We ran ωB97M(2) with measured sublimation enthalpies on the reaction RuCp2(g) + 20 H2O(g) → Ru(s) + 10 CO2(g) + 25 H2(g) (remark: the same calculation in ωB97M-V missed its lab check) and found that its reaction enthalpy ΔH at T = 298 K is 7.22 eV.
We ran ωB97M(2) with measured sublimation enthalpies on the reaction IrCp(CO)2(g) + 1/4 CH3OH(g) → Ir(s) + CpH(g) + 9/4 CO(g) (remark: the same calculation in ωB97M-V missed its lab check) and found that its reaction enthalpy ΔH at T = 298 K is 1.81 eV.
When the reaction 2 MoOF4(g) + 6 HI(g) → Mo(s) + MoO2F2(g) + 3 I2(g) + 6 HF(g) is calculated with CCSD(T) with measured sublimation enthalpies, the reaction enthalpy ΔH at T = 298 K is 0.46 eV.
When the reaction Rh(CH2CHCH2)(CO)2(g) + 17/2 O3(g) → Rh(s) + 3 CO2(g) + 2 CO(g) + 17/2 O2(g) + 5/2 H2O(g) is calculated with ωB97M(2) with measured sublimation enthalpies (remark: the same calculation in ωB97M-V missed its lab check), the reaction enthalpy ΔH at T = 298 K is -33.93 eV.